DFT results

[r2SCAN] trigonal LiMg4Cd4 (#164): density ρ = 4.96 g/cm^3, cohesive energy E_c = 1.53 eV atom⁻¹, Fermi-level density of states = 0.282 per eV per atom
[r2SCAN] Hf3ZrTa8Sb3As (Pmm2): density ρ = 13.39 g/cm^3, energy relative to competing phases = 23 meV atom⁻¹, cohesive energy E_c = 6.56 eV atom⁻¹, Fermi-level density of states = 0.46 per eV per atom
[r2SCAN] orthorhombic Ta4CoSi (#67): density ρ = 14.27 g/cm^3, energy relative to competing phases = 30 meV atom⁻¹, cohesive energy E_c = 7.27 eV atom⁻¹, Fermi-level density of states = 0.65 per eV per atom
[r2SCAN] monoclinic CsSi8H (#10): density ρ = 2.77 g/cm^3, energy relative to competing phases = 24 meV atom⁻¹, cohesive energy E_c = 4.08 eV atom⁻¹
[r2SCAN] Ga3Al7Se15 (Cc): density ρ = 4.15 g/cm^3, energy relative to competing phases = 3 meV atom⁻¹, cohesive energy E_c = 3.78 eV atom⁻¹
[r2SCAN] orthorhombic RbBePO4 (rubidium beryllium phosphate) (#33): density ρ = 3.39 g/cm^3, energy relative to competing phases = -89 meV atom⁻¹, cohesive energy E_c = 5.45 eV atom⁻¹
[r2SCAN] monoclinic NiCu4Al5 (#12): density ρ = 5.55 g/cm^3, energy relative to competing phases = 32 meV atom⁻¹, cohesive energy E_c = 4.14 eV atom⁻¹, Fermi-level density of states = 0.23 per eV per atom
[r2SCAN] monoclinic MgTi2N3 (#12): density ρ = 4.68 g/cm^3, energy relative to competing phases = 1 meV atom⁻¹, cohesive energy E_c = 5.94 eV atom⁻¹, Fermi-level density of states = 0.29 per eV per atom
[r2SCAN] tetragonal CoNi5Si2 (#123): density ρ = 8.14 g/cm^3, energy relative to competing phases = 26 meV atom⁻¹, cohesive energy E_c = 5.06 eV atom⁻¹, Fermi-level density of states = 0.29 per eV per atom
[r2SCAN] monoclinic MgAu2O4 (#14): density ρ = 8.79 g/cm^3, energy relative to competing phases = 121 meV atom⁻¹, cohesive energy E_c = 3.70 eV atom⁻¹
[r2SCAN] tetragonal Ti3TaN4 (#139): density ρ = 8.07 g/cm^3, cohesive energy E_c = 6.88 eV atom⁻¹, Fermi-level density of states = 0.427 per eV per atom
[r2SCAN] CdZnO2 (P3m1): density ρ = 6.26 g/cm^3, energy relative to competing phases = 92 meV atom⁻¹, cohesive energy E_c = 3.41 eV atom⁻¹